First-principles data

| Compound | Space group | System | Functional | Remark | Result |
|---|---|---|---|---|---|
| TaC | Fm-3m | Fe on Ta's site | optB86b-vdW on r2SCAN geometries | not checked against measurements | heat of solution of iron (references: bulk Fe and bulk Ta) 3.00 eV |
| single Ni impurity atom in fluorosilicate glass (FSG) (SiOF) with 7% F | - | q = -1, midgap Fermi level, mean over the most stable site in each supercell | PBEsol on r2SCAN geometries | not checked against measurements; the glass is a bond-switching model | incorporation energy with respect to bulk Ni 5.13 eV; solution energy relative to a free Ni atom -0.33 eV |
| hexagonal TaB2 | P6/mmm | interstitial germanium atom (Ge_i) | r2SCAN meta-GGA | not checked against measurements; the ideal crystal is unstable in this method; it pushes an atom of B off its site | heat of solution of Ge from bulk germanium 9.86 eV |
| cubic AuAl2 | Fm-3m | one S atom captured by the Au monovacancy, Au vacancy creation plus S insertion beside 8 Al, chemical potentials set by S2 gas and pure gold | PBEsol on rescaled r2SCAN geometries | not checked against measurements | energy of solution ΔE_sol (ZPE not included) 0.63 eV; solution energy E_sol with r²SCAN ZPE 0.62 eV |
| hexagonal WC | P-6m2 | interstitial iridium atom (Ir_i) | optB86b-vdW on r2SCAN geometries | not checked against measurements | heat of solution of Ir from bulk iridium 11.57 eV |
| Ru2Al3 | I4/mmm | Br trapped at a vacancy of Al, the lowest of the inequivalent Al sites, Br next to 5 Ru and 5 Al, including the vacancy's formation, Br taken from Br2 gas, removed Al referred to the pure element | r2SCAN meta-GGA | not checked against measurements | energy of solution ΔE_sol (ZPE not included) 3.52 eV; dissolution energy including zero-point vibrational energy 3.55 eV |
| cubic RuAl | Pm-3m | antimony atom occupying an aluminum lattice site (Sb_Al) | optB86b-vdW on r2SCAN geometries | not checked against measurements | heat of solution of antimony (references: bulk Sb and bulk Al) 1.06 eV |
| tetragonal Ta4N3 | I4/mmm | osmium atom occupying a nitrogen lattice site (Os_N), defect rock-salt structure with ordered vacancies, lowest of the crystallographically distinct sites | r2SCAN meta-GGA | not checked against measurements; the ideal crystal is unstable in this method | dissolution energy of Os with bulk Os and N2 as reference states 8.64 eV |
| orthorhombic MoN | Pnma | palladium atom occupying a nitrogen lattice site (Pd_N), rich limits from the elemental reference phases or the onset of spontaneous vacancy formation, neglecting secondary compound phases | PBEsol on r2SCAN geometries | not checked against measurements; the perfect host can distort, which makes this less sure | heat of solution of bulk palladium at the Mo-rich limit 4.69 eV; heat of solution of bulk palladium at the N-rich limit 5.76 eV |
| Pt atom inserted into amorphous Si2N2O | - | q = -1, midgap Fermi level, mean over the most stable site in each supercell | DD-PBE0 on r2SCAN geometries | not checked against measurements; a learned potential made the glass | solution energy relative to a free Pt atom -2.31 eV |
| ZrN | Fm-3m | interstitial In | RPBE on r2SCAN geometries | not checked against measurements; it pushes an atom of N off its site | heat of solution of In from bulk indium 11.88 eV |
| hexagonal NbB2 | P6/mmm | manganese atom occupying a niobium lattice site (Mn_Nb) | RPBE on r2SCAN geometries | not checked against measurements | heat of solution of manganese (references: bulk Mn and bulk Nb) 1.33 eV |
| orthorhombic Mo2C | Pbcn | interstitial rhenium atom (Re_i) | RPBE on r2SCAN geometries | not checked against measurements; it pushes an atom of Mo off its site | heat of solution of Re from bulk rhenium 6.05 eV |
| CoSi2 | Fm-3m | Fe on Si's site | optB86b-vdW on r2SCAN geometries | not checked against measurements | heat of solution of iron (references: bulk Fe and bulk Si) 0.87 eV |
| cubic NiSi2 | Fm-3m | vanadium atom occupying a nickel lattice site | optB86b-vdW on r2SCAN geometries | not checked against measurements | heat of solution of vanadium (references: bulk V and bulk Ni) 1.30 eV |
| tetragonal Ti2N | P4_2/mnm | iron atom occupying a nitrogen lattice site (Fe_N), rich limits from the elemental reference phases or the onset of spontaneous vacancy formation, neglecting secondary compound phases | PBEsol on r2SCAN geometries | not checked against measurements | heat of solution of bulk iron at the Ti-rich limit 1.97 eV; heat of solution of bulk iron at the N-rich limit 6.39 eV |